DFT results

SCAN run on CsRbTeBr₆ in F4̄3m finished: mixing energy relative to Rb₂TeBr₆ and Cs₂TeBr₆ in the Fm3̄m structure = 0.996 meV atom⁻¹